Calculated properties

r2SCAN run on rhombohedral Pb3Ge11 (#160), lattice parameters set to Sn3Ge11 values finished: average DOS within approximately ±0.4 eV of the Fermi level = 0.102 states/eV per atom
revTPSS run on monoclinic TiNbRu2 (#12) finished: average DOS within approximately ±0.4 eV of the Fermi level = 1.127 states/eV per atom
PBEsol run on orthorhombic WAlSe3S (#38) (remark: doubtful: the cells may differ in a second way, such as a distortion that only some of them made, so their differences needn't come from the stated change) finished: average DOS within approximately ±0.4 eV of the Fermi level = 0.411 states/eV per atom
r2SCAN+SOC run on orthorhombic Mg6Cu2AuBi3 (#71) (remark: doubtful) finished: average DOS within approximately ±0.4 eV of the Fermi level = 0.362 states/eV per atom